Computed values

With r2SCAN, we obtain for monoclinic Cd4GeSiO8 [P2/m] (+2.4% biaxial strain parallel to (010), zero out-of-plane strain) a calculated energy gap of 1.02 eV.